DFT results

RPBE gives the jump of one solute Si atom into a neighboring Rh vacancy in Rh (Fm-3m) (2.69 Å jump with fractional vector 0, 0.5, 0.5) (remark: not checked against measurements) a forward hop barrier of 0.43 eV. PBEsol gives the impurity-diffusion jump of one niobium atom into a neighboring silver vacancy in silver (Fm-3m) (jump vector (0, 0.5, 0.5) in fractional coordinates, jump length 2.9 Å) (remark: not checked against measurements; not relaxed in its magnetic state) a forward hop barrier of 0.81 eV. r²SCAN gives the jump of one solute Cr atom into a neighboring Mo vacancy in Mo (Im-3m) (2.73 Å jump with fractional vector 0.5, 0.5, 0.5) (remark: not checked against measurements) a forward hop barrier of 1.14 eV. RPBE gives the impurity-diffusion jump of one aluminum atom into a neighboring iridium vacancy in iridium (Fm-3m) (jump vector (0, 0.5, 0.5) in fractional coordinates, jump length 2.72 Å) (remark: not checked against measurements) a forward hop barrier of 0.63 eV. PBEsol predicts that the migration of a lattice Pd atom into a neighboring V_Pd site in Al3Pd2 (P-3m1) (jump vector (0.33, 0.67, 0.69) in fractional coordinates, jump length 4.3 Å) (remark: not checked against measurements; the jump passes through an intermediate minimum) has a forward hop barrier of 2.05 eV. RPBE gives the migration of a lattice Ti atom into a neighboring V_Ti site in titanium disilicide (Cmcm) (jump vector (0, 0, 1) in fractional coordinates, jump length 3.57 Å) (remark: not checked against measurements) a forward hop barrier of 5.31 eV. RPBE predicts that the migration of a lattice Al atom into a neighboring V_Al site in Al3Ni (Pnma) (migration between crystallographically equivalent aluminum sites (8d) 2.72 Å apart, Δr = (-0.34, 0.11, 0.27) in reduced coordinates) (remark: not checked against measurements) has a forward hop barrier of 0.59 eV. r²SCAN gives the impurity-diffusion jump of one niobium atom into a neighboring aluminum vacancy in aluminum (Fm-3m) (jump vector (0, 0.5, 0.5) in fractional coordinates, jump length 2.83 Å) (remark: not checked against measurements) a forward hop barrier of 1.69 eV. PBEsol predicts that the migration of a lattice Al atom into a neighboring V_Al site in AlZr (Cmcm) (jump vector (1, 0, 0) in fractional coordinates, jump length 3.37 Å) (remark: not checked against measurements; not relaxed in its magnetic state) has a forward hop barrier of 1.93 eV. PBEsol gives the migration of a lattice Co atom into a neighboring V_Co site in cobalt monosilicide (P2_13) (jump vector (0.21, -0.29, 0.5) in fractional coordinates, jump length 2.7 Å) (remark: not checked against measurements) a forward hop barrier of 3.28 eV. r²SCAN predicts that the migration of a lattice Ni atom into a neighboring V_Ni site in nickel monosilicide (Pnma) (jump vector (-0.02, -0.5, -0.38) in fractional coordinates, jump length 2.69 Å) (remark: not checked against measurements) has a forward hop barrier of 2.15 eV. r²SCAN predicts that the jump of one solute V atom into a neighboring Nb vacancy in Nb (Im-3m) (2.86 Å jump with fractional vector 0.5, 0.5, 0.5) (remark: not checked against measurements; not relaxed in its magnetic state) has a forward hop barrier of 0.82 eV.